Computed values

formula; space group; method; static permittivity
SbAsTe3; C2/m, no. 12; r2SCAN and r2SCAN+rVV10; 99.6
AuScO3; Cmmm; r²SCAN; 16.4